DFT results

When Bi3TeSe2 (P-3m1) (-3% biaxial strain in the (0001) plane) is calculated with PET-OMat-S+D3(BJ) (machine-learned potential), the volume per atom is 30.1 Å³/atom.

When ScInAlN<sub>3</sub> (Imm2, no. 44) (-1% uniaxial strain along [100]) is calculated with PBE, the volume per atom is 11.0 Å³/atom.

When NbCrCN (P3m1, no. 156) is calculated with PBEsol, the volume per atom is 9.5 Å³/atom.

We ran PBE+D3(BJ) on Mo2S2SeTe (P3m1) (+3% biaxial strain in the (0001) plane) and found that its volume per atom is 20.3 Å³/atom.